vdW-DF3-opt2 run on trigonal Sn3SeTe2 (#164) (remark: without LO-TO splitting) finished: highest Γ-point phonon frequency = 141 1/cm
PET-OMat-S (machine-learned potential) run on rhombohedral In2Al5P3As4 (#160) (remark: without LO-TO splitting) finished: highest Γ-point phonon frequency = 433 1/cm
SevenNet-l3i5+D3(BJ) (machine-learned potential) run on triclinic ordered Mg1.5Zn0.5TiSiO6 (#1) (remark: without LO-TO splitting) finished: highest Γ-point phonon frequency = 976 1/cm
PET-MAD-S 1.6 (machine-learned potential) run on trigonal ordered Mg0.5Hg0.5S0.25Se0.75 (#156) (remark: without LO-TO splitting) finished: highest Γ-point phonon frequency = 352 1/cm
DFT (PBEsol) run on rhombohedral BaReF6 (#166) (remark: without LO-TO splitting) finished: highest Γ-point phonon frequency = 620 1/cm
PET-OMat-S+D3(BJ) (machine-learned potential) run on triclinic C9H5N (#2), at a pressure of 1.5 GPa (remark: without LO-TO splitting) finished: highest Γ-point phonon frequency = 3162 1/cm
PET-OMAD-S (machine-learned potential) run on triclinic Ir2RhSe8 (#2) (remark: without LO-TO splitting) finished: highest Γ-point phonon frequency = 242 1/cm
DFT (LDA) run on tetragonal PtS (#131) (remark: without LO-TO splitting) finished: highest Γ-point phonon frequency = 493 1/cm
r2SCAN+D3(BJ) run on rhombohedral CS14 (#166), at a pressure of 1.5 GPa (remark: without LO-TO splitting) finished: highest Γ-point phonon frequency = 1551 1/cm
DFT (PBEsol) run on cubic Si3As4 (#215), -4.5% [111] uniaxial strain (remark: without LO-TO splitting) finished: highest Γ-point phonon frequency = 429 1/cm
DFT (PBEsol) run on hexagonal BaRh3Ni2 (#191) (remark: without LO-TO splitting) finished: highest Γ-point phonon frequency = 274 1/cm
DFT (PBEsol) run on cubic Hf7Te (#225) (remark: without LO-TO splitting) finished: highest Γ-point phonon frequency = 158 1/cm
DFT (PBEsol) run on monoclinic Y4CoCuPd (#10) (remark: without LO-TO splitting) finished: highest Γ-point phonon frequency = 189 1/cm
SevenNet-0 (machine-learned potential) run on orthorhombic TaMoRuIr5 (#25) (remark: without LO-TO splitting) finished: highest Γ-point phonon frequency = 179 1/cm
PET-OMAD-S (machine-learned potential) run on orthorhombic PbSn2CdTe4 (#25) (remark: without LO-TO splitting) finished: highest Γ-point phonon frequency = 117 1/cm
DFT (PBEsol) run on trigonal KZnCoH6 (#149) (remark: without LO-TO splitting) finished: highest Γ-point phonon frequency = 1907 1/cm
SevenNet-l3i5 (machine-learned potential) run on monoclinic ordered In0.2Al0.4Ga0.4Sb0.6As0.4 (#8) (remark: without LO-TO splitting) finished: highest Γ-point phonon frequency = 302 1/cm
SevenNet-0 (machine-learned potential) run on orthorhombic PbSiOSe2 (#19) (remark: without LO-TO splitting) finished: highest Γ-point phonon frequency = 929 1/cm
SevenNet-l3i5 (machine-learned potential) run on Zr2V2C3N (R-3m) (remark: without LO-TO splitting) finished: highest Γ-point phonon frequency = 663 1/cm
MACE-MPA-0 (machine-learned potential) run on orthorhombic ordered Cs0.5Na0.5Mg0.5Cd0.5Bi (#25) (remark: without LO-TO splitting) finished: highest Γ-point phonon frequency = 185 1/cm
PET-OMat-S (machine-learned potential) run on In2SiSTe2 (I4mm) (remark: without LO-TO splitting) finished: highest Γ-point phonon frequency = 377 1/cm
PET-OMat-S (machine-learned potential) run on monoclinic Co5Ir2 (#12) (remark: without LO-TO splitting) finished: highest Γ-point phonon frequency = 238 1/cm
DFT (PBEsol) run on hexagonal ReMoP2 (#194) (remark: without LO-TO splitting) finished: highest Γ-point phonon frequency = 446 1/cm
EAM (force field) run on orthorhombic PdAu4 (#71) (remark: without LO-TO splitting) finished: highest Γ-point phonon frequency = 145 1/cm
DFT (r2SCAN) run on hexagonal LaFe2Sn (#194) (remark: doubtful; without LO-TO splitting) finished: highest Γ-point phonon frequency = 248 1/cm
DFT (PBEsol) run on tetragonal Y5Cu4Al (#123) (remark: without LO-TO splitting) finished: highest Γ-point phonon frequency = 248 1/cm
MACE-MPA-0 (machine-learned potential) run on tetragonal LaAu2GeSb (#129) (remark: without LO-TO splitting) finished: highest Γ-point phonon frequency = 179 1/cm
PET-OMAD-S (machine-learned potential) run on tetragonal RuPt (#123), [001], [100] shear strain component = +3.38% (remark: without LO-TO splitting) finished: highest Γ-point phonon frequency = 215 1/cm
DFT (PBEsol) run on monoclinic ordered Mg0.5Cd0.5Se0.75Te0.25 (#5) (remark: without LO-TO splitting) finished: highest Γ-point phonon frequency = 284 1/cm
DFT (PBEsol) run on orthorhombic ordered Si0.5Ge0.25Sn0.25 (#25) (remark: without LO-TO splitting) finished: highest Γ-point phonon frequency = 447 1/cm
MACE-MPA-0 (machine-learned potential) run on tetragonal ordered IrNiGe0.5Si0.5 (#99) (remark: without LO-TO splitting) finished: highest Γ-point phonon frequency = 375 1/cm
SevenNet-0 (machine-learned potential) run on orthorhombic YRuO3 (#62) (remark: without LO-TO splitting) finished: highest Γ-point phonon frequency = 501 1/cm